Computed values

N on O's site (2.0 Å into the amorphous Ta2O5 from the electrode's outer plane; nearest its centre are N at 0.0 Å, Ti at 1.8 Å and Ta at 1.9 Å) in a stack of a-Ta₂O₅ between two TiN(001) contacts (5.2 extra O/nm²) was studied in PBEsol on r2SCAN geometries (remark: atoms' shifts narrowly missed their lab check; one small model of the interface), where its initial-state Ti 2p binding-energy shift caused by the defect (one atom 1.8 Å from the defect's centre) equals -0.95 eV, its initial-state Ta 4f binding-energy shift caused by the defect (one atom 1.9 Å from the defect's centre) equals -0.53 eV, its initial-state O 1s binding-energy shift caused by the defect (one atom 2.6 Å from the defect's centre) equals -0.11 eV, its initial-state N 1s binding-energy shift caused by the defect (one atom 2.8 Å from the defect's centre) equals -0.09 eV, its initial-state O 1s binding-energy shift caused by the defect (one atom 2.9 Å from the defect's centre) equals -0.09 eV and its initial-state N 1s binding-energy shift caused by the defect (one atom 2.9 Å from the defect's centre) equals -0.11 eV.